Computed values

crystal  theory  remark  result
amorphous La52Al48 oxynitride with 18% N  r2SCAN with HSE06's shift  a learned potential made the glass  theoretical Tauc gap 3.978 eV; refractive index at 633 nm 1.999
non-crystalline Si$_{30.7}$Mg$_{7.1}$B$_{3.7}$O$_{27.5}$N$_{31}$  r2SCAN with HSE06's shift  a learned potential made the glass  theoretical Tauc gap 4.886 eV; refractive index at 633 nm 1.802
non-crystalline boron silicon sodium oxide (B$_{0.7}$Si$_{0.22}$Na$_{0.08}$O$_{1.53}$)  r2SCAN with HSE06's shift  a learned potential made the glass  theoretical Tauc gap 7.647 eV; refractive index at 633 nm 1.492
amorphous Ta74Si18Ge8 oxide  r2SCAN with HSE06's shift  a learned potential made the glass  theoretical Tauc gap 4.815 eV; refractive index at 633 nm 1.948
amorphous Si53Al25Zr22 oxynitride with 47% N  r2SCAN with HSE06's shift  a learned potential made the glass  theoretical Tauc gap 3.795 eV; refractive index at 633 nm 1.971
non-crystalline Al-Ta-Te-O (cation ratio Al:Ta:Te = 14:9:77)  r2SCAN with HSE06's shift  a learned potential made the glass  theoretical Tauc gap 3.495 eV; refractive index at 633 nm 2.084
amorphous Zr66Mg24Hf10 oxide  r2SCAN with HSE06's shift  a learned potential made the glass  theoretical Tauc gap 5.269 eV; refractive index at 633 nm 2.095
non-crystalline Hf$_{17.9}$Zr$_{11.4}$Al$_{8.7}$O$_{42.8}$N$_{19.2}$  r2SCAN with HSE06's shift  a learned potential made the glass  theoretical Tauc gap 3.701 eV; refractive index at 633 nm 2.274
amorphous Hf55Nb45 oxide  r2SCAN with HSE06's shift  a learned potential made the glass  theoretical Tauc gap 4.264 eV; refractive index at 633 nm 2.160
non-crystalline Si$_{29.4}$B$_{10.3}$O$_{31.9}$N$_{28.3}$  r2SCAN with HSE06's shift  a learned potential made the glass  theoretical Tauc gap 5.505 eV; refractive index at 633 nm 1.698
non-crystalline tantalum titanium germanium oxide (Ta$_{0.53}$Ti$_{0.36}$Ge$_{0.11}$O$_{2.265}$)  r2SCAN with HSE06's shift  a learned potential made the glass  theoretical Tauc gap 4.391 eV; refractive index at 633 nm 2.149
non-crystalline hafnium yttrium oxide (Hf$_{0.62}$Y$_{0.38}$O$_{1.81}$)  r2SCAN with HSE06's shift  a learned potential made the glass  theoretical Tauc gap 5.533 eV; refractive index at 633 nm 2.050
non-crystalline hafnium aluminum silicon oxide (Hf$_{0.47}$Al$_{0.33}$Si$_{0.2}$O$_{1.835}$)  r2SCAN with HSE06's shift  a learned potential made the glass  theoretical Tauc gap 5.814 eV; refractive index at 633 nm 1.869
non-crystalline titanium niobium lanthanum oxide (Ti$_{0.71}$Nb$_{0.24}$La$_{0.05}$O$_{2.095}$)  r2SCAN with HSE06's shift  a learned potential made the glass  theoretical Tauc gap 4.071 eV; refractive index at 633 nm 2.362
non-crystalline (Si$_{0.72}$Ge$_{0.28}$)O$_{2}$  r2SCAN with HSE06's shift  a learned potential made the glass  theoretical Tauc gap 6.073 eV; refractive index at 633 nm 1.517
non-crystalline hafnium titanium lanthanum niobium oxide (Hf$_{0.62}$Ti$_{0.2}$La$_{0.1}$Nb$_{0.08}$O$_{1.99}$)  r2SCAN with HSE06's shift  a learned potential made the glass  theoretical Tauc gap 4.372 eV; refractive index at 633 nm 2.138
non-crystalline Se-Ge-As-Te (29 at.% Ge, 26 at.% As and 15 at.% Te, balance Se)  r2SCAN with HSE06's shift  a learned potential made the glass; this method failed a lab check: Tauc gap, between like materials  theoretical Tauc gap 0.904 eV
non-crystalline titanium strontium magnesium hafnium oxide (Ti$_{0.43}$Sr$_{0.23}$Mg$_{0.2}$Hf$_{0.14}$O$_{1.57}$)  r2SCAN with HSE06's shift  a learned potential made the glass  theoretical Tauc gap 4.628 eV; refractive index at 633 nm 2.010
non-crystalline Zr$_{14.3}$La$_{11.1}$Hf$_{10.4}$O$_{60.3}$N$_{3.9}$  r2SCAN with HSE06's shift  a learned potential made the glass  theoretical Tauc gap 4.298 eV; refractive index at 633 nm 2.127
non-crystalline hafnium niobium zirconium tantalum oxide (Hf$_{0.44}$Nb$_{0.3}$Zr$_{0.16}$Ta$_{0.1}$O$_{2.2}$)  r2SCAN with HSE06's shift  a learned potential made the glass  theoretical Tauc gap 4.401 eV; refractive index at 633 nm 2.151
non-crystalline Hf$_{25.1}$Al$_{11.8}$O$_{53.7}$N$_{9.5}$  r2SCAN with HSE06's shift  a learned potential made the glass  theoretical Tauc gap 4.242 eV; refractive index at 633 nm 2.091
amorphous Si54Al29B17 oxide  r2SCAN with HSE06's shift  a learned potential made the glass  theoretical Tauc gap 6.795 eV; refractive index at 633 nm 1.506
non-crystalline aluminum hafnium lutetium oxide (Al$_{0.74}$Hf$_{0.16}$Lu$_{0.1}$O$_{1.58}$)  r2SCAN with HSE06's shift  a learned potential made the glass  theoretical Tauc gap 5.925 eV; refractive index at 633 nm 1.785
amorphous Ge45Ti40Si15 oxide  r2SCAN with HSE06's shift  a learned potential made the glass  theoretical Tauc gap 4.541 eV; refractive index at 633 nm 1.854
non-crystalline tantalum titanium zirconium oxide (Ta$_{0.73}$Ti$_{0.19}$Zr$_{0.08}$O$_{2.365}$)  r2SCAN with HSE06's shift  a learned potential made the glass  theoretical Tauc gap 4.454 eV; refractive index at 633 nm 2.146
amorphous Hf46Al38Si16 oxide  r2SCAN with HSE06's shift  a learned potential made the glass  theoretical Tauc gap 5.738 eV; refractive index at 633 nm 1.878
amorphous As35Te60Se5  r2SCAN with HSE06's shift  a learned potential made the glass; this method failed a lab check: Tauc gap, between like materials  theoretical Tauc gap 0.690 eV
non-crystalline Se-Te-Sb (8 at.% Te and 5 at.% Sb, balance Se)  r2SCAN with HSE06's shift  a learned potential made the glass; this method failed a lab check: Tauc gap, between like materials  theoretical Tauc gap 0.997 eV
amorphous Hf42Si31Zr27 oxide  r2SCAN with HSE06's shift  a learned potential made the glass  theoretical Tauc gap 5.459 eV; refractive index at 633 nm 1.941
non-crystalline (Hf$_{0.64}$Zr$_{0.27}$Si$_{0.09}$)O$_{2}$  r2SCAN with HSE06's shift  a learned potential made the glass  theoretical Tauc gap 5.274 eV; refractive index at 633 nm 2.086
non-crystalline Ta-Sc-Hf-O (cation ratio Ta:Sc:Hf = 77:16:7)  r2SCAN with HSE06's shift  a learned potential made the glass  theoretical Tauc gap 4.737 eV; refractive index at 633 nm 2.118
non-crystalline Hf$_{35.2}$Si$_{3.1}$O$_{32.1}$N$_{29.6}$  r2SCAN with HSE06's shift  a learned potential made the glass  theoretical Tauc gap 3.262 eV; refractive index at 633 nm 2.448